Relaxed structures from a DFT study of interstitial C near the interface of nitrided SiO2 on the polar faces of 4H-SiC

They can include metastable forms and reference structures, such as a clean host or a free molecule. Learned potentials proposed many of the starting structures, and made any amorphous part.

A periodic cell (C84H3N13O62Si122, charge -1, net moment 1 μB), relaxed in r2SCAN:
284
Lattice="11.0972 0 0 -0.4268 11.089 0 -0.4669 -0.38 26.8402" pbc="T T T"
C 7.987 0.678 0.555
C 2.031 2.057 0.711
C 3.31 7.274 0.7
C 0.222 7.943 0.695
C 10.122 2.94 0.8
C 6.368 6.483 0.764
N 5.007 1.36 0.938
C 1.219 5.056 0.874
N 8.392 8.776 0.892
N 5.411 9.545 0.868
N 2.455 10.242 0.945
N 10.548 10.966 0.902
N 4.196 4.274 0.974
N 7.079 3.559 1.053
N 9.28 5.838 1.067
Si 9.729 1.129 1.31
Si 5.078 7.808 1.289
Si 2.009 8.539 1.331
Si 10.056 9.279 1.299
Si 7.107 9.975 1.267
Si 1.581 0.318 1.359
Si 6.681 1.875 1.381
Si 3.765 2.581 1.365
Si 0.761 3.33 1.426
Si 8.762 4.141 1.421
Si 5.846 4.769 1.444
Si 2.956 5.505 1.431
Si 8.044 7.071 1.424
Si 4.149 10.737 1.363
Si -0.145 6.25 1.49
C 9.688 1.121 3.219
C 5 7.758 3.211
C 2.001 8.485 3.232
C 10.133 9.228 3.218
C 7.135 10.011 3.198
C 1.586 0.369 3.253
C 6.713 1.826 3.269
C 3.719 2.577 3.265
C 0.75 3.324 3.296
C 8.837 4.076 3.304
C 5.859 4.811 3.32
C 2.891 5.55 3.302
C -0.101 6.281 3.34
C 7.992 7.044 3.303
C 4.149 10.715 3.256
Si 8.842 10.475 3.847
Si 6.283 0.116 3.889
Si 3.297 0.854 3.89
Si 0.305 1.594 3.881
Si 8.411 2.341 3.889
Si 5.435 3.071 3.905
Si 2.46 3.817 3.91
Si 10.55 4.552 3.923
Si 7.565 5.314 3.927
Si 4.591 6.051 3.906
Si 1.607 6.775 3.914
Si 9.698 7.524 3.913
Si 6.704 8.28 3.855
Si 3.721 8.985 3.864
Si 0.731 9.726 3.87
C 6.283 0.118 5.793
C 3.298 0.858 5.791
C 0.308 1.593 5.78
C 8.42 2.337 5.79
C 5.438 3.075 5.798
C 2.455 3.819 5.801
C 10.556 4.556 5.808
C 7.564 5.309 5.813
C 4.588 6.047 5.802
C 1.599 6.778 5.808
C 9.699 7.525 5.804
C 6.704 8.267 5.778
C 3.719 8.988 5.779
C 0.736 9.723 5.776
C 8.844 10.466 5.76
Si 1.589 0.357 6.394
Si 9.697 1.096 6.391
Si 6.714 1.843 6.415
Si 3.734 2.585 6.41
Si 0.743 3.322 6.405
Si 8.84 4.07 6.406
Si 5.859 4.808 6.42
Si 2.885 5.549 6.415
Si -0.118 6.291 6.41
Si 7.986 7.036 6.416
Si 5.003 7.769 6.415
Si 2.017 8.5 6.42
Si 10.126 9.245 6.41
Si 7.136 9.98 6.406
Si 4.148 10.713 6.412
C 1.59 0.354 8.282
C 9.697 1.093 8.277
C 6.713 1.85 8.311
C 3.738 2.591 8.295
C 0.742 3.325 8.293
C 8.834 4.077 8.285
C 5.854 4.809 8.316
C 2.884 5.549 8.299
C -0.126 6.297 8.292
C 7.988 7.033 8.317
C 4.999 7.766 8.314
C 2.012 8.5 8.325
C 10.126 9.25 8.31
C 7.134 9.982 8.307
C 4.145 10.715 8.315
Si -0.111 -0.116 8.933
Si 7.993 0.617 8.933
Si 5.003 1.354 8.937
Si 2.04 2.068 8.887
Si 10.1 2.826 8.867
Si 7.137 3.581 8.935
Si 4.15 4.315 8.947
Si 1.17 5.083 8.89
Si 9.274 5.793 8.931
Si 6.278 6.535 8.943
Si 0.298 8.011 8.95
Si 8.419 8.76 8.94
Si 5.427 9.483 8.945
Si 3.294 7.268 8.954
Si 2.436 10.224 8.952
C 10.091 2.826 10.721
C -0.104 -0.106 10.843
C 7.994 0.623 10.835
C 4.997 1.357 10.837
C 2.049 2.059 10.753
C 7.143 3.588 10.834
C 1.17 5.096 10.756
C 9.276 5.792 10.838
C 6.28 6.535 10.844
C 8.42 8.769 10.838
C 4.152 4.319 10.86
C 3.284 7.261 10.866
C 0.284 8.009 10.864
C 5.419 9.475 10.85
C 2.428 10.22 10.869
Si 0.737 3.325 11.156
Si 9.714 1.135 11.439
Si 6.705 1.863 11.442
Si 8.87 4.055 11.439
Si 7.994 7.038 11.439
Si 1.594 0.386 11.501
Si 3.709 2.591 11.462
Si 5.87 4.813 11.479
Si 2.849 5.531 11.49
Si -0.116 6.267 11.489
Si 4.991 7.743 11.493
Si 1.989 8.486 11.488
Si 10.123 9.272 11.477
Si 7.125 9.989 11.457
Si 4.145 10.717 11.462
C 0.738 3.32 12.883
C 9.73 1.163 13.342
C 6.689 1.875 13.313
C 8.002 7.049 13.306
C 7.115 10 13.348
C 3.693 2.603 13.375
C 8.905 4.043 13.363
C 5.908 4.824 13.397
C 2.828 5.495 13.431
C -0.124 6.245 13.447
C 4.972 7.715 13.419
C 1.972 8.478 13.376
C 10.116 9.306 13.391
C 4.141 10.704 13.356
C 1.595 0.409 13.497
Si 6.26 0.151 13.948
Si 0.362 1.831 13.906
Si 8.41 2.352 13.928
Si 2.218 3.728 13.895
Si -0.37 4.376 13.907
Si 7.665 5.323 13.928
Si 3.688 8.976 13.932
Si 3.337 0.879 14.006
Si 5.427 3.12 13.991
Si 9.68 7.575 13.959
Si 6.703 8.255 13.976
Si 8.807 10.547 13.953
Si 4.554 5.956 14.055
Si 1.571 6.726 14.083
Si 0.722 9.738 14.072
C 0.74 3.294 15.204
O 7.949 5.447 15.546
H 6.715 8.247 15.457
O 3.638 0.96 15.632
O 8.39 2.19 15.57
O 3.492 8.937 15.558
O 8.554 10.738 15.591
N 6.303 0.402 15.693
O 4.548 5.674 15.697
N 9.507 7.773 15.671
N 5.38 3.097 15.754
N 0.74 9.426 15.823
N 1.635 6.792 15.864
Si 7.922 0.755 16.2
Si 5.058 1.455 16.29
H 0.725 3.269 16.294
Si 2.137 8.434 16.296
Si 8.981 6.322 16.436
Si 5.009 4.49 16.731
O 10.352 5.445 16.709
Si -0.62 8.774 16.698
Si 0.611 6.254 17.176
O 6.111 5.178 17.715
O 8.206 6.785 17.747
O 0.033 7.684 17.723
O 7.905 0.89 17.778
O 3.91 3.921 17.823
O 2.596 8.423 17.823
O 9.754 9.685 17.822
O 4.894 1.499 17.903
Si 6.854 6.367 18.518
O 1.167 5.658 18.599
Si 3.984 2.574 18.738
O 5.932 7.694 18.672
O 0.26 0.655 18.81
O 2.494 1.99 18.945
Si 9.994 10.472 19.209
Si 7.604 0.399 19.282
O 6.002 10.361 19.307
Si 2.456 8.861 19.358
O 2.056 10.427 19.358
Si 1.7 0.745 19.556
Si 5.521 8.855 19.731
O 8.982 -0.252 19.772
O 7.407 5.838 19.931
O 10.118 6.214 20.046
Si 0.659 6.384 20.005
O 3.933 8.79 20
O 7.404 1.744 20.149
O 1.414 7.844 20.081
O 4.632 2.768 20.19
O -0.393 9.815 20.547
Si 8.788 5.546 20.729
O 8.876 3.917 20.86
O 6.236 8.474 21.12
O 1.39 0.875 21.153
Si 7.881 2.732 21.358
O 1.134 5.666 21.374
Si 5.086 2.573 21.727
Si 0.18 10.687 21.819
O 6.489 3.372 21.915
O 7.528 10.525 22.107
O 5.418 1.042 22.157
O 8.617 6.199 22.18
O 8.64 1.885 22.514
Si 6.611 9.254 22.472
O 10.484 0.061 22.743
O 3.863 3.021 22.661
O 1.231 9.923 22.783
Si 8.933 0.362 22.994
Si 1.228 5.763 22.984
O 5.303 9.79 23.242
Si 7.741 6.689 23.43
O 2.293 6.883 23.444
O 7.45 8.269 23.386
Si 5.266 0.213 23.545
O 1.723 4.313 23.466
O 6.338 5.888 23.451
O -0.146 6.122 23.731
O 3.707 0.185 23.885
Si 3.105 3.643 23.938
Si 1.994 10.352 24.159
O 8.589 -0.018 24.544
O 4.126 4.745 24.504
O 4.539 7.379 24.618
Si 5.245 5.908 24.651
O 6.125 0.843 24.783
O 8.622 6.598 24.763
Si 2.942 7.511 24.78
O 2.462 9.03 24.93
O 2.631 2.556 25.042
O 1.475 0.154 25.106
Si 10.082 6.059 25.101
O -0.062 2.187 25.21
O 8.278 2.317 25.345
Si 7.591 0.836 25.524
O 9.946 4.48 25.464
Si 1.412 1.673 25.677
Si 9.71 2.92 25.826
O 7.097 4.806 25.946
O 2.548 6.672 26.119
O -0.3 7.135 26.123
C 6.158 5.614 26.189
H 0.783 4.694 26.623

A periodic cell (C84H3N13O62Si122, charge -1, net moment 1 μB), relaxed in r2SCAN:
284
Lattice="11.0972 0 0 -0.4268 11.089 0 -0.4669 -0.38 26.8402" pbc="T T T"
C 8.017 0.645 0.562
C 2.055 2.042 0.714
C 3.312 7.271 0.699
C 0.208 7.921 0.687
C 10.17 2.899 0.825
C 6.34 6.63 0.761
C 1.223 5.039 0.869
N 8.408 8.772 0.892
N 5.418 9.561 0.886
N 2.47 10.231 0.95
N 10.572 10.944 0.907
N 5.035 1.353 0.955
N 4.161 4.241 0.99
N 9.253 5.783 1.026
N 7.223 3.458 1.128
Si 5.914 4.722 1.181
Si 9.755 1.101 1.32
Si 5.046 7.847 1.316
Si 2.011 8.525 1.323
Si 10.065 9.267 1.306
Si 7.126 9.975 1.261
Si 1.601 0.307 1.358
Si 6.729 1.831 1.41
Si 3.779 2.571 1.377
Si 0.795 3.309 1.435
Si 2.966 5.481 1.423
Si 8.047 7.057 1.382
Si 4.161 10.744 1.379
Si 8.82 4.072 1.483
Si -0.155 6.219 1.47
C 9.704 1.104 3.227
C 5.882 4.793 3.223
C 5 7.763 3.226
C 2.005 8.474 3.229
C 10.143 9.215 3.221
C 7.146 9.997 3.199
C 1.598 0.358 3.255
C 6.728 1.798 3.292
C 3.733 2.561 3.274
C 0.771 3.311 3.304
C 8.873 4.061 3.341
C 2.898 5.543 3.296
C -0.101 6.264 3.324
C 7.995 7.033 3.273
C 4.154 10.705 3.269
Si 6.289 0.099 3.902
Si 3.307 0.847 3.899
Si 0.321 1.582 3.888
Si 8.425 2.324 3.904
Si 5.456 3.081 3.874
Si 2.481 3.807 3.912
Si 10.575 4.54 3.938
Si 7.557 5.296 3.892
Si 4.623 6.02 3.867
Si 1.611 6.763 3.904
Si 9.7 7.51 3.901
Si 6.715 8.267 3.861
Si 3.721 8.98 3.874
Si 0.739 9.716 3.871
Si 8.852 10.459 3.852
C 6.289 0.104 5.803
C 3.306 0.85 5.797
C 0.317 1.585 5.785
C 8.431 2.324 5.798
C 5.451 3.072 5.784
C 2.466 3.812 5.801
C 10.573 4.548 5.817
C 7.572 5.3 5.794
C 4.601 6.035 5.78
C 1.605 6.77 5.801
C 9.704 7.513 5.795
C 6.713 8.258 5.776
C 3.721 8.981 5.785
C 0.743 9.715 5.776
C 8.851 10.456 5.763
Si 1.598 0.348 6.397
Si 9.707 1.086 6.395
Si 6.72 1.836 6.41
Si 3.749 2.58 6.404
Si 0.756 3.314 6.409
Si 8.848 4.064 6.399
Si 5.869 4.8 6.407
Si 2.898 5.542 6.403
Si -0.109 6.284 6.409
Si 7.993 7.022 6.408
Si 5.009 7.755 6.405
Si 2.022 8.491 6.42
Si 10.133 9.234 6.407
Si 7.144 9.97 6.409
Si 4.154 10.703 6.417
C 1.598 0.345 8.284
C 9.705 1.084 8.279
C 6.72 1.842 8.308
C 3.748 2.584 8.29
C 0.752 3.316 8.294
C 8.842 4.07 8.28
C 5.863 4.802 8.307
C 2.894 5.544 8.292
C -0.118 6.291 8.291
C 7.996 7.024 8.311
C 5.007 7.756 8.307
C 2.018 8.492 8.324
C 10.134 9.24 8.308
C 7.143 9.973 8.307
C 4.152 10.706 8.318
Si -0.103 -0.125 8.933
Si 8 0.61 8.931
Si 5.011 1.348 8.936
Si 2.05 2.06 8.886
Si 10.107 2.82 8.865
Si 7.145 3.574 8.929
Si 4.16 4.309 8.94
Si 1.18 5.077 8.886
Si 9.282 5.786 8.928
Si 6.286 6.527 8.937
Si 0.305 8.003 8.95
Si 8.427 8.751 8.937
Si 5.434 9.474 8.943
Si 3.303 7.26 8.95
Si 2.443 10.216 8.953
C 10.099 2.82 10.719
C -0.097 -0.113 10.842
C 8.001 0.617 10.834
C 5.005 1.35 10.835
C 2.057 2.053 10.751
C 7.151 3.582 10.829
C 1.178 5.091 10.752
C 9.284 5.786 10.835
C 6.287 6.529 10.838
C 8.428 8.763 10.835
C 5.427 9.468 10.848
C 4.159 4.313 10.855
C 3.292 7.255 10.863
C 0.291 8.002 10.863
C 2.435 10.213 10.868
Si 0.744 3.319 11.152
Si 9.721 1.129 11.437
Si 6.712 1.858 11.439
Si 8.877 4.05 11.436
Si 8.002 7.032 11.435
Si 1.601 0.379 11.5
Si 3.717 2.585 11.459
Si 5.877 4.807 11.473
Si 2.857 5.525 11.486
Si -0.109 6.261 11.486
Si 4.998 7.736 11.49
Si 1.996 8.48 11.487
Si 10.13 9.266 11.477
Si 7.132 9.983 11.454
Si 4.152 10.71 11.46
C 0.745 3.316 12.879
C 9.736 1.159 13.339
C 6.695 1.871 13.31
C 8.008 7.045 13.303
C 7.122 9.995 13.345
C 3.7 2.599 13.372
C 8.912 4.039 13.36
C 5.914 4.82 13.391
C 2.834 5.491 13.427
C -0.118 6.24 13.446
C 4.979 7.711 13.415
C 1.978 8.473 13.375
C 10.122 9.302 13.39
C 4.147 10.699 13.354
C 1.602 0.404 13.495
Si 6.266 0.147 13.944
Si 0.369 1.827 13.903
Si 8.417 2.348 13.925
Si 2.224 3.724 13.892
Si -0.364 4.371 13.904
Si 7.67 5.319 13.925
Si 3.694 8.971 13.931
Si 3.344 0.875 14.004
Si 5.434 3.117 13.986
Si 4.56 5.952 14.049
Si 9.686 7.571 13.956
Si 6.709 8.25 13.973
Si 8.813 10.543 13.952
Si 1.577 6.721 14.082
Si 0.728 9.733 14.072
C 0.746 3.29 15.201
O 7.95 5.445 15.543
H 6.719 8.241 15.454
O 3.646 0.959 15.63
O 8.397 2.188 15.567
O 3.496 8.931 15.556
O 8.559 10.736 15.59
N 6.309 0.399 15.688
N 5.388 3.097 15.75
O 4.553 5.673 15.69
N 9.509 7.772 15.668
N 0.745 9.423 15.823
N 1.639 6.788 15.863
Si 7.926 0.754 16.198
Si 5.066 1.456 16.286
H 0.732 3.265 16.291
Si 2.142 8.43 16.299
Si 8.979 6.322 16.434
Si 5.016 4.492 16.726
O 10.35 5.444 16.704
Si -0.618 8.773 16.696
Si 0.611 6.251 17.172
O 6.111 5.191 17.709
O 8.204 6.79 17.743
O 0.037 7.683 17.719
O 7.896 0.895 17.775
O 3.92 3.923 17.819
O 2.607 8.418 17.825
O 9.751 9.677 17.823
O 4.91 1.502 17.899
Si 6.851 6.378 18.516
O 1.156 5.657 18.6
Si 3.99 2.573 18.729
O 5.937 7.708 18.684
O 0.269 0.651 18.779
O 2.498 1.989 18.903
Si 9.997 10.481 19.2
Si 7.603 0.411 19.282
O 6.006 10.369 19.325
Si 2.463 8.861 19.359
O 2.063 10.428 19.351
Si 1.707 0.749 19.527
O 8.99 -0.228 19.761
Si 5.528 8.862 19.753
O 7.395 5.846 19.931
O 10.094 6.239 20.03
Si 0.639 6.398 19.996
O 3.937 8.792 20.012
O 7.399 1.756 20.148
O 1.411 7.849 20.076
O 4.617 2.755 20.192
O -0.392 9.841 20.549
Si 8.777 5.559 20.726
O 8.867 3.931 20.86
O 1.398 0.907 21.12
O 6.252 8.486 21.14
Si 7.865 2.749 21.356
O 1.082 5.674 21.369
Si 5.072 2.582 21.733
Si 0.19 10.73 21.806
O 6.471 3.394 21.904
O 7.591 10.518 22.106
O 5.435 1.061 22.176
O 8.604 6.209 22.179
O 8.616 1.908 22.523
Si 6.659 9.264 22.486
O 10.51 0.128 22.74
O 3.837 3.007 22.66
O 1.247 9.968 22.762
Si 8.954 0.393 22.997
Si 1.145 5.754 22.981
O 5.368 9.825 23.26
O 1.653 4.298 23.433
O 6.301 5.922 23.41
Si 7.722 6.682 23.43
O 7.494 8.274 23.411
O 2.149 6.913 23.461
Si 5.293 0.231 23.564
O -0.246 6.08 23.718
O 3.736 0.17 23.905
Si 3.071 3.695 23.901
Si 1.992 10.38 24.152
O 4.025 4.906 24.318
O 4.456 7.507 24.423
O 8.608 0.015 24.548
Si 5.159 6.044 24.558
Si 2.877 7.547 24.749
O 6.138 0.863 24.809
O 8.518 6.459 24.805
O 2.641 2.623 25.048
O 2.368 9.048 24.95
O 1.488 0.202 25.087
Si 10.029 6.024 25.111
O -0.044 2.198 25.218
O 8.278 2.339 25.381
Si 7.602 0.846 25.541
O 9.935 4.456 25.504
Si 1.442 1.709 25.679
Si 9.731 2.895 25.858
O 2.596 6.694 26.108
O -0.346 7.123 26.106
C 5.791 5.762 26.199
O 5.748 4.405 26.282
H 0.793 4.667 26.619

A periodic cell (C84H3N13O62Si122, charge -2), relaxed in r2SCAN:
284
Lattice="11.0972 0 0 -0.4268 11.089 0 -0.4669 -0.38 26.8402" pbc="T T T"
N 7.085 2.698 0.052
C 7.167 4.103 0.29
C 7.991 0.468 0.55
C 6.24 6.602 0.632
C 2.012 2.025 0.7
C 10.137 2.921 0.691
C 3.258 7.259 0.71
C 0.247 7.97 0.699
N 4.875 1.229 0.932
C 1.194 5.044 0.865
N 8.378 8.716 0.856
N 5.361 9.53 0.886
N 2.403 10.19 0.943
N 10.529 10.934 0.87
N 4.122 4.251 0.975
N 9.333 5.919 0.953
Si 9.669 1.081 1.225
Si 6.609 1.582 1.209
Si 7.101 9.91 1.207
Si 1.545 0.288 1.327
Si 3.73 2.537 1.343
Si 8.857 4.247 1.258
Si 5.764 4.897 1.311
Si 7.986 7.037 1.275
Si 5.005 7.828 1.252
Si 1.979 8.517 1.347
Si 10.03 9.259 1.264
Si 0.742 3.298 1.374
Si 2.909 5.485 1.415
Si -0.132 6.283 1.448
Si 4.07 10.668 1.365
C 6.673 1.838 3.136
C 1.551 0.35 3.232
C 9.663 1.11 3.163
C 3.685 2.559 3.242
C 8.8 4.071 3.182
C 5.84 4.803 3.215
C 7.944 7.024 3.209
C 4.953 7.752 3.2
C 1.968 8.47 3.247
C 10.098 9.216 3.19
C 7.102 9.975 3.169
C 0.719 3.306 3.256
C 2.855 5.538 3.291
C -0.134 6.272 3.306
C 4.104 10.684 3.26
Si 6.252 0.106 3.821
Si 0.267 1.579 3.839
Si 8.377 2.336 3.775
Si 5.407 3.067 3.811
Si 7.533 5.304 3.832
Si 6.668 8.256 3.822
Si 8.805 10.463 3.798
Si 3.261 0.837 3.866
Si 2.426 3.801 3.877
Si 10.514 4.535 3.855
Si 4.566 6.037 3.862
Si 1.569 6.761 3.9
Si 9.649 7.511 3.852
Si 3.686 8.968 3.867
Si 0.692 9.713 3.851
C 6.253 0.119 5.744
C 0.274 1.585 5.748
C 8.383 2.334 5.712
C 5.41 3.073 5.734
C 7.534 5.299 5.746
C 6.671 8.254 5.75
C 8.811 10.461 5.724
C 3.263 0.85 5.771
C 2.42 3.81 5.773
C 10.518 4.545 5.757
C 4.56 6.034 5.767
C 1.564 6.767 5.794
C 9.658 7.515 5.76
C 3.686 8.977 5.779
C 0.7 9.714 5.761
Si 9.659 1.095 6.34
Si 8.803 4.06 6.348
Si 1.554 0.351 6.367
Si 6.685 1.843 6.357
Si 3.708 2.58 6.367
Si 0.707 3.314 6.366
Si 5.833 4.797 6.37
Si 2.855 5.538 6.384
Si -0.158 6.28 6.37
Si 7.952 7.022 6.373
Si 4.974 7.756 6.389
Si 1.982 8.492 6.403
Si 10.088 9.236 6.372
Si 7.104 9.976 6.361
Si 4.119 10.709 6.38
C 9.663 1.091 8.239
C 8.804 4.07 8.242
C 1.561 0.35 8.26
C 6.684 1.847 8.27
C 3.714 2.588 8.263
C 0.712 3.322 8.263
C 5.828 4.802 8.28
C 2.857 5.544 8.276
C -0.158 6.29 8.262
C 7.958 7.023 8.285
C 4.971 7.757 8.294
C 1.981 8.494 8.31
C 10.093 9.242 8.282
C 7.102 9.977 8.274
C 4.119 10.712 8.291
Si 10.07 2.823 8.832
Si -0.143 -0.12 8.9
Si 7.962 0.614 8.898
Si 4.978 1.352 8.907
Si 2.014 2.066 8.857
Si 7.11 3.575 8.9
Si 4.126 4.311 8.919
Si 1.141 5.08 8.863
Si 9.244 5.786 8.9
Si 6.252 6.527 8.916
Si 3.266 7.262 8.934
Si 0.266 8.005 8.925
Si 8.387 8.754 8.909
Si 5.398 9.478 8.919
Si 2.408 10.221 8.929
C 2.026 2.06 10.729
C 10.066 2.825 10.693
C 1.146 5.097 10.735
C -0.131 -0.107 10.818
C 7.965 0.623 10.809
C 4.973 1.356 10.816
C 7.118 3.585 10.809
C 4.129 4.318 10.843
C 9.252 5.789 10.816
C 6.257 6.532 10.825
C 0.258 8.006 10.846
C 8.392 8.768 10.816
C 5.393 9.473 10.831
C 3.259 7.259 10.851
C 2.403 10.218 10.852
Si 0.712 3.324 11.132
Si 9.687 1.133 11.412
Si 6.679 1.863 11.424
Si 3.687 2.59 11.446
Si 8.845 4.053 11.415
Si 7.972 7.037 11.421
Si 7.098 9.99 11.437
Si 4.12 10.717 11.448
Si 1.57 0.385 11.48
Si 5.848 4.811 11.464
Si 2.825 5.531 11.477
Si -0.14 6.267 11.474
Si 4.967 7.74 11.477
Si 1.964 8.484 11.475
Si 10.096 9.271 11.457
C 0.717 3.322 12.861
C 9.705 1.164 13.318
C 6.663 1.879 13.302
C 8.883 4.043 13.341
C 7.985 7.054 13.294
C 7.089 10.006 13.333
C 4.118 10.707 13.347
C 3.672 2.605 13.365
C 5.891 4.827 13.39
C 2.808 5.497 13.431
C -0.143 6.248 13.444
C 4.951 7.716 13.407
C 1.95 8.478 13.367
C 10.095 9.309 13.375
C 1.575 0.412 13.482
Si 6.233 0.159 13.948
Si 0.338 1.831 13.883
Si 8.388 2.352 13.912
Si 2.194 3.729 13.881
Si -0.393 4.376 13.888
Si 7.654 5.327 13.921
Si 3.666 8.977 13.924
Si 8.784 10.549 13.935
Si 3.317 0.884 14.006
Si 5.406 3.126 13.994
Si 9.662 7.583 13.958
Si 6.682 8.259 13.961
Si 4.539 5.957 14.056
Si 1.552 6.729 14.099
Si 0.701 9.74 14.063
C 0.711 3.29 15.184
H 6.696 8.251 15.442
O 7.97 5.451 15.535
O 3.622 0.974 15.634
O 8.374 2.187 15.553
O 3.475 8.941 15.55
O 8.532 10.736 15.573
N 6.277 0.419 15.697
O 4.551 5.686 15.703
N 9.504 7.787 15.675
N 5.358 3.114 15.762
N 0.726 9.438 15.812
N 1.627 6.806 15.889
Si 7.905 0.755 16.195
Si 5.033 1.478 16.317
H 0.692 3.265 16.273
Si 2.122 8.457 16.309
Si 8.994 6.328 16.438
O 10.365 5.457 16.732
Si -0.626 8.799 16.713
Si 5.006 4.509 16.756
Si 0.61 6.276 17.228
O 6.119 5.194 17.737
O 8.221 6.786 17.748
O 0.02 7.708 17.739
O 7.914 0.872 17.769
O 3.901 3.946 17.847
O 2.569 8.5 17.838
O 9.803 9.739 17.847
O 4.872 1.547 17.935
Si 6.891 6.366 18.557
O 1.16 5.689 18.658
O 5.979 7.696 18.718
Si 3.997 2.63 18.821
O 0.294 0.674 18.918
O 2.528 2.013 19.101
Si 7.621 0.404 19.288
O 6.012 10.373 19.312
Si 10.02 10.482 19.277
Si 2.48 8.892 19.397
O 2.091 10.457 19.458
Si 1.72 0.759 19.698
O 8.982 -0.269 19.784
Si 5.56 8.866 19.772
O 7.489 5.849 19.952
O 3.967 8.778 19.999
O 7.448 1.775 20.111
Si 0.737 6.389 20.119
O 1.441 7.873 20.113
O 4.652 2.934 20.254
O 10.2 6.243 20.251
O -0.406 9.819 20.629
O 8.979 3.914 20.829
Si 8.827 5.539 20.829
O 6.275 8.51 21.158
O 1.379 0.845 21.288
Si 7.984 2.725 21.334
O 1.359 5.694 21.446
Si 5.183 2.695 21.783
O 6.629 3.418 21.903
Si 0.162 10.644 21.95
O 5.42 1.112 22.055
O 7.607 10.5 22.201
O 8.512 6.08 22.299
O 8.765 1.854 22.432
Si 6.647 9.259 22.541
O 10.492 -0.011 22.919
O 4.147 3.241 22.873
O 1.233 9.826 22.855
Si 8.936 0.389 23.132
Si 1.524 5.836 23.067
O 5.324 9.852 23.242
O 7.415 8.213 23.443
Si 5.281 0.297 23.466
O 2.669 6.903 23.478
Si 7.752 6.649 23.611
O 3.698 0.225 23.708
O 1.991 4.418 23.656
O 0.115 6.263 23.738
O 6.46 5.825 24.011
Si 3.354 3.728 24.207
Si 2.118 10.294 24.156
O 6.076 1.047 24.644
O 8.456 0.191 24.656
O 8.812 6.665 24.811
Si 3.253 7.481 24.889
O 2.799 9.043 24.894
O 1.615 0.086 25.149
O 0.076 2.188 25.136
O 2.768 2.5 25.104
O 8.436 2.529 25.094
O 4.284 4.704 25.067
Si 10.285 6.128 25.069
O 4.805 7.216 25.143
O 10.168 4.537 25.391
Si 5.606 5.678 25.442
Si 7.434 1.247 25.606
Si 1.511 1.629 25.658
Si 9.845 2.964 25.698
O 6.722 4.439 25.922
O 2.477 6.738 26.133
O -0.18 7.204 26.133
H 0.794 4.687 26.617
